DFT results

[LDA] Cs5H3F2 (space group C2/m), -2.4% biaxial strain in the (001) plane: atomic volume = 25.3 Å³/atom
[TASK] Ga2BiSbO8 (space group Immm): reciprocal of the direction-averaged inverse hole effective mass = 1.388 m_e